Ga3AlN4 (space group Pm) was studied in G0W0 from r2SCAN (with r2SCAN's spin-orbit coupling added), where its theoretical least direct gap by G0W0 with spin-orbit coupling equals 4.13 eV and its theoretical excess of the least direct gap over the band gap by G0W0 with spin-orbit coupling equals 0.00 eV.
a (111)-oriented VRh surface (space group Cmmm, no. 65) was studied in DFT-r2SCAN, where its work function equals 4.18 eV.